Calculated properties

We ran HSE06 on a non-defective In–O linkage near the a-SiO2/a-InGaZnO4 heterointerface (model 2) (0.4 Å into the amorphous SiO2 from interface 1, total charge 0, reaction: among the atoms of In-O + H2, a step that breaks H-H and forms In-H and O-H) (remark: one path at one site in one model; not checked against measurements) and found that its energy difference between final and initial states, E_f − Ei is 1.24 eV.